Simulation summary

[HISS] Ge substituting for Hf near the a-HfO2/a-InGaZn4O7 interface, a-HfO2 side, 1.1 Å from interface 1, site with 5 O nearest neighbors (remark: one site in one model; includes a wider rearrangement of the stack; involves a charge at which the stack's own anions bond to each other; the same calculation in HSE06 missed its lab check): Fermi level above the amorphous InGaZn4O7 VBM at which charge states +2 and 0 have equal formation energy = 1.67 eV